Computed values

compound; space group; method; result
C11H13ClN2O; P-1, No. 2; hybrid DFT (HSE06); "calculated E_g (direct) 3.98 eV; calculated fundamental gap including spin–orbit effects 3.98 eV"
BaPtO3; P63cm; hybrid DFT (HSE06); "calculated E_g (direct) 3.76 eV; calculated fundamental gap including spin–orbit effects 3.54 eV; calculated spin-orbit-corrected direct band-gap energy 3.60 eV"
Y2TeS2; P-3m1, No. 164; hybrid DFT (HSE06); "calculated E_g (direct) 2.87 eV; calculated fundamental gap including spin–orbit effects 2.32 eV; calculated spin-orbit-corrected direct band-gap energy 2.76 eV"
CrTiSe3; P2_1/m, No. 11; hybrid DFT (HSE06); calculated E_g (direct) 0.61 eV
Mg2Cr3VS8; R-3m; hybrid DFT (HSE06); calculated E_g (direct) 2.04 eV
C10S2Cl6; Pc; hybrid DFT (HSE06); "calculated E_g (direct) 2.73 eV; calculated fundamental gap including spin–orbit effects 2.73 eV"
La3BeTiS7; P6_3, No. 173; hybrid DFT (HSE06); calculated E_g (direct) 1.63 eV
VF4; C2/c, No. 15; hybrid DFT (HSE06); calculated E_g (direct) 3.15 eV